Calculated properties

Compound; Space group; System; Functional; Remark; Result; measured
Nb2Si6Ta; C222, #21; -; vdW-DF-cx; -; density of states within about 0.4 eV of the Fermi energy 0.313 states/eV per atom; -
Cd2Mg6S5Te3; P3m1; +1% biaxial strain in the (0001) plane; PBEsol; -; mean atomic volume 27.0 Å³ per atom; -
luzonite AsCu3S4; -; -; r²SCAN; -; "lattice parameter along the a axis 5.258 Å; c lattice constant 10.47 Å; mass per unit volume 4.516 g/cm^3; average nearest-neighbor distance 2.265 Å; smallest first-neighbour distance of sulfur 2.256 Å; d_max from S to its first coordination shell 2.299 Å"; a = 5.289 Å, density 4.4 g/cm³ (luzonite)
VTe2 (vanadium ditelluride); Pnnm, #58; -; PBEsol; not the ground state; magnetic moment per atom 0.00 Bohr magnetons per atom; -
CaB6 (calcium hexaboride); Pm-3m, #221; using the BaB6 cell parameters; PET-MAD-S 1.6 (machine-learned potential); -; "Hill-averaged shear modulus GH 76.00 GPa; Young's modulus E in the Hill approximation 187.6 GPa; C11 315.1 GPa; C12 18.97 GPa; C44 46.96 GPa; Hill-averaged Poisson ratio 0.234"; unstrained CaB6 (CaB6 type, Pm-3m): Young's modulus 452 GPa
Ag2GeSSe2; Cmc21, #36; (001) in-plane biaxial strain of +2.4%; PBEsol; -; "elastic strain energy 6.842 meV per atom; mean in-plane stress σ∥ (positive = tensile) 1.927 GPa"; -
Co6TaTi5; Cmmm, #65; under 20 GPa; WC; -; magnetic moment per atom 0.00 Bohr magnetons per atom; -
LaMg2P3Zn; P63/mmc, #194; -; HSE06; -; calculated electronic band gap 1.14 eV; -
PdNiInSn; P4mm; -; PET-MAD-S 1.6 (machine-learned potential); -; mean atomic volume 17.6 Å³ per atom; -
Ga4Rh2Sc; R-3m, #166; -; PBEsol; -; "density of states within about 0.2 eV of the Fermi energy 0.491 states/eV per atom; Hill-averaged shear modulus GH 37.94 GPa; Young's modulus E in the Hill approximation 104.1 GPa; C11 212.6 GPa; C12 128.0 GPa; C13 77.43 GPa"; -
C6H6In2F2O4; P-1, #2; -; DD-RSH-CAM; -; calculated direct band gap 5.942 eV; -
Nb10Si7; P-31m; -; PBEsol; -; heat of formation -0.69 eV atom⁻¹; -
N (nitrogen); Immm, #71; under 1.5 GPa; r2SCANh; -; "onset energy of strong light absorption (abs. coeff. 10/μm) 9.529 eV; R at 589 nm 3.436 %; RI at 589 nm 1.455; k at 589 nm 0.000; RI at 193 nm 1.567; k at 193 nm 0.000"; N2 (solid) at ambient pressure: refractive index 1.22 (at 488 nm, 60 K)
AlAs2In; P3m1, #156; -; LDA; -; mean atomic volume 24.7 Å³ per atom; -
C13H10N4Te5; C2, #5; (010) in-plane biaxial strain of +0.75%; r2SCAN+D3(BJ); -; calculated electronic band gap 1.39 eV; -
C2H4Sb4; Cc, #9; under 1.5 GPa; revM06; -; calculated direct band gap 2.340 eV; -
BaI4V; P2/m, #10; spin-parallel state; rMS-RPBEl; -; magnetic moment per atom 0.50 Bohr magnetons per atom; -
GeHf2Pt; P21/m, #11; using the Hf2CoGe cell parameters; HISS; -; calculated electronic band gap 0.00 eV; -
Mg6SSeTe4; P3m1, #156; [0001], [11-20] shear strain component = +2.25%; mBEEF; -; orientationally averaged effective hole mass (harmonic average) 0.659 m_0; -
CdCs2Pb; Cmcm, #63; -; SG4; -; Debye temperature derived from elastic moduli 88.77 K; -
C34H42N6NiS4; P-1, #2; under 0.5 GPa; r2SCANh; -; calculated electronic band gap 1.16 eV; -
AlFe7; I4/mmm, #139; -; LDA; -; bulk elastic modulus 228 GPa; -
Ag3Cu4Ru; P2/m, #10; -; HSE06; -; calculated electronic band gap 0.00 eV; -
F4In2Sn; I4/mmm, #139; -; evGW0@r2SCAN; -; "onset energy of strong light absorption (abs. coeff. 10/μm) 3.397 eV; R at 589 nm 17.08 %; RI at 589 nm 2.409; k at 589 nm 0.000; RI at 193 nm 1.218; k at 193 nm 1.433"; -
Ca2Fe2N3; C2/m, #12; uniaxial strain ∥ [010]: -2.4%, transverse dimensions constant; r²SCAN; -; "density of states within about 0.2 eV of the Fermi energy 0.629 states/eV per atom; elastic strain energy 4.643 meV per atom; uniaxial tensile stress (negative in compression) -4.971 GPa"; -
Cu4GeS8SiZn2; C2, #5; -; HSE06; -; "lattice parameter along the a axis 7.546 Å; b lattice parameter 10.46 Å; c lattice constant 7.553 Å; mass per unit volume 4.133 g/cm^3; average nearest-neighbor distance 2.238 Å; β (conventional cell) 90.00 °"; -
Al2CS; I-42d; -; PBEsol; -; static dielectric constant ε0 10.7; -
FeHfLiO6Ti; R3, #146; -; HSEsol; -; largest single-site spin moment (m_max) 4.207 μB; -
CSe2 (carbon diselenide); P63/mmc, #194; -; PET-OMat-S (machine-learned potential); doubtful: it includes the strain energy of another functional's geometry; energy relative to the Cmce phase 915.3 meV per atom; -
Ta3Nb4Fe; P4/mmm; no spin; PBEsol; -; mean atomic volume 16.6 Å³ per atom; -
BaFe2SnO6; P4/mmm; -; r²SCAN; -; mean atomic volume 11.7 Å³ per atom; -
Ca4Se5Zn; R-3m, #166; -; r²SCAN; -; mean atomic volume 24.6 Å³ per atom; -